According to r2SCAN-L, orthorhombic Ga2 Ti1 [No. 65] (+2.4% uniaxial deformation along [010], cell otherwise fixed) has a computed band gap of 0.00 eV.

At the PBEsol level, Pb2FeNbO6 [Fm-3m] (+2.4% uniaxial strain along [110]) (remark: not the ground state; doubtful: two programs disagree under PBEsol) shows a mean density of states in a window of roughly ±0.2 eV centred on E_F of 0.191 states/eV per atom.

At the PBEsol level, monoclinic Hf1 N4 Sc1 Zr2 [No. 10] shows a mean density of states in a window of roughly ±0.2 eV centred on E_F of 0.271 states/eV per atom, a Hill-averaged shear modulus G_H of 171.4 GPa, a Young's modulus (Voigt–Reuss–Hill average) of 421.2 GPa, a ν_H of 0.229, a longitudinal wave velocity of the polycrystalline aggregate of 7.650 km s⁻¹ and a transverse acoustic velocity v_T in polycrystalline form of 4.536 km s⁻¹.

According to HSE06, NaLaNiCuAs2 [P-6m2] (+1.6% biaxial strain in the (0001) plane) has a volume per atom of 20.8 Å^3/atom.

At the PBEsol level, tetragonal Au1 Ge1 Y1 Zn2 [No. 107] (lattice parameters set to CaAuZn₂Ge values) shows a mean density of states in a window of roughly ±0.2 eV centred on E_F of 0.369 states/eV per atom.

At the HSE06 level, SrMgZnF6 [P312] (-1% biaxial strain in the (0001) plane) shows a computed band gap of 7.77 eV.

At the r2SCAN level, Na2NiCrF7 [Imma] (-0.5% biaxial strain in the (001) plane) shows a distance from chromium to the furthest atom in its first coordination sphere of 1.932 Å and an out-of-plane strain ε_⊥ for the (001) orientation of 0.400 %.

According to HSE06, trigonal C5 Si4 Ta1 [No. 156] has a computed band gap of 0.00 eV.